Computed values

crystal  symmetry  system  theory  remark  electron affinity (EA) [eV]
AgSbS$_{2}$  No. 62  (100) facet, 15.4-Å-thick slab  r2SCAN meta-GGA  -  4.60
YAgS2  C2  (100) surface, 10.0 Å film  GGA-PBEsol  -  4.32
VNaCs$_{2}$O$_{4}$  No. 11  (010) facet, 12.3-Å-thick slab  HSE06 hybrid DFT  -  0.97
BiTlNaRb  No. 160  (11$\bar{2}$0) facet, 7.9-Å-thick slab  DFT-LDA  -  2.48
GeSi$_{2}$  No. 53  (001) facet, H-capped slab of thickness 11.0 Å  LAK  -  3.47
NbNaK$_{2}$Se$_{4}$  -  (100)-cut slab, ca. 12 Å thick, in the ordered crystal's own setting, outermost Se sites occupied by Te  DFT-LDA  -  4.49
SnMgSr  No. 62  (010) facet, 9.7-Å-thick slab  HSEsol  -  2.86
Tl$_{5}$LaTe$_{4}$  No. 12  (010) facet, 4.6-Å-thick slab  r2SCAN meta-GGA  -  3.17
AgYOSe  No. 166  (11$\bar{2}$0) facet, 5.9-Å-thick slab  HSE06 hybrid DFT  doubtful: the cells may differ in a second way, such as a distortion that only some of them made, so their differences needn't come from the stated change  3.04
Zr3Se4Te2  -  sheet  HSE06 hybrid DFT  doubtful  4.85
Li$_{6}$NCl$_{3}$  No. 164  (11$\bar{2}$0) facet, 5.4-Å-thick slab  r2SCAN meta-GGA  -  1.26
(001)-oriented monoclinic Na3ScF6 surface  -  16.2 Å film  r²SCAN+D3(BJ)  -  0.63
ZnSn$_{2}$O$_{3}$  No. 31  freestanding sheet, layer count 2  r²SCAN+D3(BJ)  -  3.15
SrNbNO2  I4cm  (100) surface, 11.1 Å film  r2SCAN meta-GGA  -  2.93
PtRb$_{2}$H$_{6}$  No. 225  (110) facet, 8.9-Å-thick slab  sX-LDA  -  1.73
Al$_{2}$In$_{2}$S$_{3}$Se  -  freestanding sheet  PBEsol+D3  -  3.96
ZrSnS$_{3}$  No. 62  (010) facet, 3.7-Å-thick slab  DFT-LDA  -  4.43
TaAgO$_{3}$  No. 127  (100) facet, 8.3-Å-thick slab  mTASK  -  2.69
AuAsO$_{4}$  No. 82  (100) facet, 15.1-Å-thick slab  PBEsol+D3(BJ)  -  6.22
MgCN$_{2}$  No. 166  (11$\bar{2}$0) facet, 6.5-Å-thick slab  GGA-PBEsol  -  1.98
ordered Ga$_{0.4}$Al$_{0.6}$As  No. 8  (010) facet, 6.0-Å-thick slab  HSE06 hybrid DFT  -  4.78
trirutile-type NiSb$_{2}$O$_{6}$  -  (100) facet, 9.3-Å-thick slab  r2SCAN meta-GGA  -  6.34
Cd4ZnO5  R3m  (11-20) surface, 5.2 Å film  r2SCAN meta-GGA  -  4.51
ZnCd$_{2}$SSe$_{2}$  No. 36  (110) facet, 12.4-Å-thick slab  r2SCAN meta-GGA  -  4.44
Ti$_{2}$Se$_{3}$  No. 167  (10$\bar{1}$1) facet, 10.3-Å-thick slab  SCAN+rVV10  -  5.05
NiS$_{2}$  -  freestanding sheet  r²SCAN+rVV10  -  4.35
Ag2SbS3  Imm2  (100) surface, 9.2 Å film  DFT-LDA  -  4.77
ordered Hg$_{0.6}$Zn$_{0.4}$Te  No. 44  (100) facet, 8.9-Å-thick slab  HSE06 hybrid DFT  -  3.81
ordered In$_{0.8}$Ga$_{0.2}$As  No. 119  (100) facet, 8.5-Å-thick slab  HISS  -  3.81
Sn$_{3}$Ge$_{2}$Si  No. 8  (010) facet, H-capped slab of thickness 6.4 Å  HSE06 hybrid DFT  doubtful: this k-mesh is coarse for a metal  3.13
AuBa$_{2}$P  No. 225  (110) facet, 16.5-Å-thick slab  GGA-PBEsol  -  2.45
Pb$_{2}$MgSe$_{3}$  No. 164  (10$\bar{1}$0) facet, 10.8-Å-thick slab  HSE06 hybrid DFT  -  3.59